* ZrO2 (polar orthorhombic Pca2₁) doped with Er on 6.25% of the cation sublattice and charge-balanced by vacancies on 1.56% of O sites, (111) growth plane, -2% biaxial strain, disorder represented by a single quasi-random Zr30Er2O63 supercell: DFT (LDA) (remark: not checked against measurements) orientationally averaged static dielectric constant, clamped cell 24.4, static dielectric constant normal to the film at fixed strain 24.6, mean high-frequency relative permittivity 5.42, static k value along the long a-axis at fixed strain 20.1, static dielectric tensor component ε_22 at constant strain 24.9, static relative permittivity ε_r along the polar c-axis at constant strain 28.2
* Hf0.5Zr0.5O2 (polar orthorhombic Pca2₁) doped with La on 12.5% of the cation sublattice and charge-balanced by vacancies on 3.12% of O sites, (001) growth plane, +2% biaxial strain, disorder represented by a single quasi-random Hf14Zr14La4O62 supercell: DFT (LDA) (remark: not checked against measurements; the polar phase is strongly distorted) orientationally averaged static dielectric constant, clamped cell 28.4, static dielectric constant normal to the film at fixed strain 32.3, mean high-frequency relative permittivity 5.21, static k value along the long a-axis at fixed strain 23.6, static dielectric tensor component ε_22 at constant strain 29.2, static relative permittivity ε_r along the polar c-axis at constant strain 32.3
* orthorhombic Pca2_1 ZrO2 with La and Ga on 3.12% and 3.12% of the cation sites and compensating V_O on 1.56% of the O sites, zero pressure, one Zr30LaGaO63 SQS: DFT (r2SCAN) orientationally averaged static dielectric constant, clamped cell 26.1, static k value along the long a-axis at fixed strain 23.0, static dielectric tensor component ε_22 at constant strain 27.0, static relative permittivity ε_r along the polar c-axis at constant strain 28.4
* monoclinic (P21/c) HfO2 with In on 6.25% of the cation sites and compensating vacancies on 1.56% of the O sites, clamped to the polar phase's (001) plane at 0% biaxial strain, in its own lowest orientation, one quasi-random Hf30In2O63 cell: DFT (PBEsol) (remark: not checked against measurements) orientationally averaged static dielectric constant, clamped cell 18.0, clamped out-of-plane static dielectric constant with the long axis normal to the film and the 2-fold axis in-plane 15.2, mean high-frequency relative permittivity 4.94, minimum principal static dielectric constant (clamped, constant strain) 14.9, middle eigenvalue of the static dielectric tensor at fixed strain 19.3, highest principal static relative permittivity at constant strain 19.8
* monoclinic P21/c phase of Hf0.5Zr0.5O2 with 6.25 cat.% Y, a compensating O-vacancy site fraction of 1.56% and an uncompensated one of 1.56%, zero pressure, one Hf15Zr15Y2O62 SQS: DFT (LDA) (remark: not checked against measurements; only r2SCAN+rVV10 found the lowest electronic state) orientationally averaged static dielectric constant, clamped cell 19.2, mean high-frequency relative permittivity 5.46, minimum principal static dielectric constant (clamped, constant strain) 17.4, middle eigenvalue of the static dielectric tensor at fixed strain 19.5, highest principal static relative permittivity at constant strain 20.6
* rutile cell of 8 TiO2 formula units with substitution of 1 V for Ti and 1 N for O, lowest-energy configuration found, relaxed at zero stress, space group Cm, ideal rutile axes a ≤ b, single domain, clamped, 0 K: DFT (PBEsol) (remark: the same calculation in r2SCAN+rVV10 missed its lab check; the cell is polar, so this may be a frozen ferroelectric's response; undoped rutile TiO2 comes out much too soft) mean zero-frequency dielectric permittivity ε(0) 164, a-axis static dielectric constant 120, b-axis static dielectric constant 120, static relative permittivity along the c axis 252
* tetragonal (P42/nmc) ZrO2 with La on 3.12% of the cation sites, Y on 3.12% of the cation sites and compensating vacancies on 1.56% of the O sites, stress-free, one quasi-random Zr30LaYO63 cell: DFT (r2SCAN) (remark: the same calculation in r2SCAN+rVV10 missed its lab check) orientationally averaged static dielectric constant, clamped cell 53.2, minimum principal static dielectric constant (clamped, constant strain) 20.9, middle eigenvalue of the static dielectric tensor at fixed strain 61.4, highest principal static relative permittivity at constant strain 77.4
* monoclinic (P21/c) HfO2 with Sr on 6.25% of the cation sites and compensating vacancies on 3.12% of the O sites, clamped to the polar phase's (111) plane at +2% biaxial strain, in its own lowest orientation, one quasi-random Hf30Sr2O62 cell: r²SCAN+rVV10 (remark: not checked against measurements) orientationally averaged static dielectric constant, clamped cell 18.9, static permittivity normal to the film at fixed strain, with its long axis at about 55° to the film's normal, its twofold axis at about 55° to the film's normal and the normal within its obtuse angle 21.2, mean high-frequency relative permittivity 4.58, minimum principal static dielectric constant (clamped, constant strain) 15.7, middle eigenvalue of the static dielectric tensor at fixed strain 19.5, highest principal static relative permittivity at constant strain 21.6
* polar orthorhombic (Pca21) Hf0.5Zr0.5O2 with Be on 3.12% of the cation sites and compensating vacancies on 1.56% of the O sites, (001) film at 0% biaxial strain, one quasi-random Zr16Hf15BeO63 cell: r²SCAN+rVV10 (remark: not checked against measurements) orientationally averaged static dielectric constant, clamped cell 22.6, static dielectric constant normal to the film at fixed strain 24.1, mean high-frequency relative permittivity 4.81, static k value along the long a-axis at fixed strain 19.4, static dielectric tensor component ε_22 at constant strain 24.1, static relative permittivity ε_r along the polar c-axis at constant strain 24.1
* tetragonal (P42/nmc) Hf0.5Zr0.5O2 with Ce on 6.25% of the cation sites, clamped to the polar phase's (001) plane at -3% biaxial strain, in its own lowest orientation, one quasi-random Hf15Zr15Ce2O64 cell: DFT (PBEsol) (remark: the same calculation in r2SCAN+rVV10 missed its lab check) orientationally averaged static dielectric constant, clamped cell 46.2, out-of-plane static k value at fixed strain (4-fold axis perpendicular to the film plane) 19.9, minimum principal static dielectric constant (clamped, constant strain) 19.9, middle eigenvalue of the static dielectric tensor at fixed strain 51.4, highest principal static relative permittivity at constant strain 67.4
* ZrO2 (polar orthorhombic Pca2₁) doped with Ba on 6.25% of the cation sublattice and charge-balanced by vacancies on 3.12% of O sites, (001) growth plane, 0% biaxial strain, disorder represented by a single quasi-random Zr30Ba2O62 supercell: DFT (PBEsol) (remark: not checked against measurements) orientationally averaged static dielectric constant, clamped cell 27.4, static dielectric constant normal to the film at fixed strain 30.3, mean high-frequency relative permittivity 5.43, static k value along the long a-axis at fixed strain 24.2, static dielectric tensor component ε_22 at constant strain 27.7, static relative permittivity ε_r along the polar c-axis at constant strain 30.3
* 6.25 cat.% Al + 6.25 cat.% Gd co-doped tetragonal ZrO2 (P42/nmc) with compensating O vacancies on 3.12% of O sites, zero pressure, one Zr28Al2Gd2O62 SQS: DFT (r2SCAN) (remark: the same calculation in r2SCAN+rVV10 missed its lab check) orientationally averaged static dielectric constant, clamped cell 34.3, minimum principal static dielectric constant (clamped, constant strain) 28.7, middle eigenvalue of the static dielectric tensor at fixed strain 31.6, highest principal static relative permittivity at constant strain 42.5